DFT results

rhombohedral CoMn4 (11-20) (R-3m); r²SCAN; surface energy per unit area: 1.86 J/m²
tetragonal Sn2Ni4Lu (1 0 0) (I4/mcm), without spin polarization; r²SCAN; surface energy per unit area: 1.36 J/m²
orthorhombic VTe2 (1 2 0) (Pnnm); r²SCAN+rVV10 (remark: may be polar); surface energy per unit area: 0.91 J/m²
rhombohedral Mn7V2Nb3 (10-14) (R3m); r²SCAN; surface energy per unit area: 2.47 J/m²
monoclinic Ag2BaTe2O8 (0 1 0) (C2); r²SCAN; surface energy per unit area: 0.40 J/m²
orthorhombic Co2YLuC2 (0 1 3) (Pmmm); r²SCAN; surface energy per unit area: 1.99 J/m²
orthorhombic Ta2HfMgN4 (2 0 1) (Pmma); r²SCAN; surface energy per unit area: 2.44 J/m²
monoclinic As2Te3 (0 1 0) (P21/c); r²SCAN+rVV10; surface energy per unit area: 0.20 J/m²